{"compound": "Ti5Si3", "space_group": "P6_3/mcm", "system": "substitutional Ag on the Ti site, lowest-energy inequivalent site", "method": "r²SCAN", "atomic magnetic moment of silver [Bohr magnetons]": 0.0, "relaxation volume ΔV_rel [Å3]": 0.9, "closest Ag-Si contact [angstrom]": 2.57, "closest Ag-Ti contact [angstrom]": 3.09}
{"compound": "Ni", "space_group": "Fm-3m", "system": "solute Ag on the (111) surface, unreconstructed, with the A step (close-packed, with a square microfacet), on the vicinal (557) surface with terraces 12.0 Å wide, one Ag per 7.3 Å of step, with Ag attached to the step as an adatom", "method": "GGA-PBEsol", "atomic magnetic moment of silver [Bohr magnetons]": 0.0}